formula & system & functional & remark & +4/+3 trap level above the valence band edge of amorphous InGaZnO$_{4}$ [eV] \\
\hline
C_O+F near the a-SiO$_{2}$/a-InGaZnO$_{4}$ interface (model 2) & at a depth of 3.7 Å in amorphous InGaZnO$_{4}$ from interface 1 & HSE06 & one site in one model; a metastable level; the glass itself may hold the carrier; includes a wider rearrangement of the stack; an unsure charge correction; this method missed its lab check & 0.65 \\